Calculations on an interstitial hydrogen atom (H_i) in alpha-beryllium oxide (net magnetization 0 μB (q = +1), 1 μB (q = 0), metastable geometry for q = +1) with HSE (remark: one charge is never the lowest (negative U); one vibration describes it poorly; from an extrapolated curve; such values missed their lab check) yield a HR factor, q = 0, starting at the q = +1 geometry of 38.

With HISS, we obtain for interstitial zirconium (Zr_i) in m-zirconia (net magnetization 0 μB (q = 0), 1 μB (q = -1), metastable geometry for q = 0) (remark: a lower electronic state was found; one vibration describes it poorly; such values missed their lab check) a HR factor, q = 0, starting at the q = -1 geometry of 31, an effective vibrational energy ħΩ of the charge 0 state along the 0/-1 configuration coordinate of 17 meV and an effective vibrational energy ħΩ of the charge -1 state along the 0/-1 configuration coordinate of 23 meV.